First-principles data

* the reaction CNH2* → CNH* + H* on Rh(111): optB88-vdW//rev-vdW-DF2 (remark: the same calculation in rev-vdW-DF2 missed its lab check) activation barrier relative to the adsorbed reactant 1.42 eV